Calculations on the cadmium mercury zinc telluride CdHgZn₂Te₄ (Amm2) (Cm-type order, 46% pairs of dissimilar atoms) with PBEsol+D3(BJ) (remark: doubtful: it includes the strain energy of another functional's geometry) yield a formation energy of -0.2 eV per atom.
Calculations on the manganese cobalt boride MnCoB₂ (Pmc2₁) (at 6 GPa) with PET-OMat-S (machine-learned potential) yield a volume of 8 Å³ per atom.